| Compound | Space group | System | Method | Remark | Result |
|---|---|---|---|---|---|
| Ca2Ni2Cu | Immm | - | DFT (r2SCAN) | - | density of states N(E) averaged over approximately EF ± 0.2 eV 0.477 states/eV per atom; shear modulus (VRH average) 32.47 GPa; E_VRH 84.26 GPa; ν (Hill average) 0.297; longitudinal sound speed in the polycrystalline material 4.865 km s⁻¹; vt (polycrystal) 2.612 km s⁻¹ |
| TaTi4W5 | P4/mmm | - | DFT-PBEsol | - | density of states N(E) averaged over approximately EF ± 0.2 eV 1.422 states/eV per atom; C11 278.8 GPa; C12 174.5 GPa; C13 183.9 GPa; C33 280.8 GPa; C44 49.22 GPa |
| Cd6Rh2Pt | P-3m1 | - | DFT-PBEsol | - | density of states N(E) averaged over approximately EF ± 0.2 eV 0.399 states/eV per atom |
| Ru2TiNiAl4 | P4mm | - | HSEsol | - | density of states N(E) averaged over approximately EF ± 0.2 eV 0.314 states/eV per atom |
| 1T-titanium(IV) selenide | - | - | HSE06+D3(BJ) | - | density of states N(E) averaged over approximately EF ± 0.2 eV 0.080 states/eV per atom |
| MgIrSn2 | Cmcm | - | DFT-PBEsol | - | density of states N(E) averaged over approximately EF ± 0.2 eV 0.286 states/eV per atom |
| Nb7Mo | P4/mmm | biaxial ε∥ = +1.5%, (110) plane | LDA (VWN) | - | density of states N(E) averaged over approximately EF ± 0.2 eV 1.312 states/eV per atom |
| Rb2TlAuH6 | Fm-3m | - | DFT (LDA) | - | density of states N(E) averaged over approximately EF ± 0.2 eV 0.181 states/eV per atom |
| MgLi5 | P-62m | - | SCAN | - | density of states N(E) averaged over approximately EF ± 0.2 eV 0.423 states/eV per atom |
| Ta3Mo5 | P4/mmm | - | hybrid DFT (HSE06) | - | density of states N(E) averaged over approximately EF ± 0.2 eV 0.396 states/eV per atom; shear modulus (VRH average) 103.7 GPa; E_VRH 274.3 GPa; C11 473.0 GPa; C12 151.0 GPa; C13 159.4 GPa |
| Zr2TiS2Se4 | P3m1 | - | optB86b-vdW | - | density of states N(E) averaged over approximately EF ± 0.2 eV 0.156 states/eV per atom |
| ScMnNS | P4/mmm | - | DFT-PBEsol | - | density of states N(E) averaged over approximately EF ± 0.2 eV 0.406 states/eV per atom; ⟨vF⟩ 5.485 10⁵ m/s; spin polarisation in the vicinity of the Fermi level -28.31 %; shear modulus (VRH average) 86.11 GPa; E_VRH 209.6 GPa; C11 290.6 GPa |
| Mg4IrPtAl2 | P-6m2 | - | HSEsol | - | density of states N(E) averaged over approximately EF ± 0.2 eV 0.331 states/eV per atom |
| Ta3B4 | Immm | - | MS-PBEl | - | density of states N(E) averaged over approximately EF ± 0.2 eV 0.262 states/eV per atom |
| Ti2V2C3 | C2/m | - | DFT (r2SCAN) | - | density of states N(E) averaged over approximately EF ± 0.2 eV 0.390 states/eV per atom |
| trigonal BaSi2 | P-3m1 | -3% uniaxial strain along [1-100] | DFT-PBEsol | - | density of states N(E) averaged over approximately EF ± 0.2 eV 0.350 states/eV per atom; ⟨vF⟩ 5.918 10⁵ m/s; elastic strain energy 6.584 meV atom⁻¹; uniaxial tensile stress (negative in compression) -2.750 GPa |
| Co6Al | R-3 | - | DFT-PBEsol | - | density of states N(E) averaged over approximately EF ± 0.2 eV 1.403 states/eV per atom; spin polarisation in the vicinity of the Fermi level -70.67 %; highest spin moment of any atom 1.544 μ_B |
| CrSi | P213 | - | LAK | - | density of states N(E) averaged over approximately EF ± 0.2 eV 0.904 states/eV per atom |
| Ta5Cr4Ni | P4/mmm | - | DFT-PBEsol | - | density of states N(E) averaged over approximately EF ± 0.2 eV 1.002 states/eV per atom |
| Mo2Ag2NiAl3 | P4mm | - | HISS | - | density of states N(E) averaged over approximately EF ± 0.2 eV 0.229 states/eV per atom; spin polarisation in the vicinity of the Fermi level -14.43 %; highest spin moment of any atom 1.911 μ_B |
| Na6CdSn2 | C2/m | - | revTPSS | - | density of states N(E) averaged over approximately EF ± 0.2 eV 0.139 states/eV per atom |
| SnPSe2 | P21/m | - | OFR2 | - | density of states N(E) averaged over approximately EF ± 0.2 eV 0.322 states/eV per atom |
| dilithium peroxide | Fm-3m | - | rSCAN | - | density of states N(E) averaged over approximately EF ± 0.2 eV 1.222 states/eV per atom; ⟨vF⟩ 2.556 10⁵ m/s |
| Ti6O | P-31m | biaxial ε∥ = -3.6%, (11-20) plane | DFT (r2SCAN) | - | density of states N(E) averaged over approximately EF ± 0.2 eV 0.743 states/eV per atom; mean in-plane stress (negative in compression) -9.913 GPa |
| Ti4RuAu | P4/mmm | - | SCAN | - | density of states N(E) averaged over approximately EF ± 0.2 eV 0.532 states/eV per atom |
| L21 Ni2CuSn | - | biaxial ε∥ = -3%, (111) plane | hybrid DFT (HSE06) | - | density of states N(E) averaged over approximately EF ± 0.2 eV 0.352 states/eV per atom; ⟨vF⟩ 9.277 10⁵ m/s; elastic strain energy 24.34 meV atom⁻¹; mean in-plane stress (negative in compression) -10.35 GPa |
| PdAgZnAl | F-43m | - | r²SCAN+SOC | - | density of states N(E) averaged over approximately EF ± 0.2 eV 0.262 states/eV per atom; ⟨vF⟩ 12.68 10⁵ m/s |
| In4BP5 | R3m | on the lattice of Ga4BP5 | vdW-DF2 | - | density of states N(E) averaged over approximately EF ± 0.2 eV 0.033 states/eV per atom |
| Pt5InGe | P4/mmm | biaxial ε∥ = -0.75%, (001) plane | hybrid DFT (HSE06) | - | density of states N(E) averaged over approximately EF ± 0.2 eV 0.314 states/eV per atom; elastic strain energy 1.661 meV atom⁻¹; mean in-plane stress (negative in compression) -2.266 GPa |
| Pt2Al3 | P-3m1 | +2% axial strain in the [11-20] direction | HSE12s | - | density of states N(E) averaged over approximately EF ± 0.2 eV 0.157 states/eV per atom |
| CaYB2Se6 | R-3 | - | WC | doubtful: the average over energy may be far from the value at the Fermi level itself, and can even change the other way | density of states N(E) averaged over approximately EF ± 0.2 eV 0.700 states/eV per atom |
| AuCu2Sn4 | C2/m | - | hybrid DFT (HSE06) | - | density of states N(E) averaged over approximately EF ± 0.2 eV 0.331 states/eV per atom |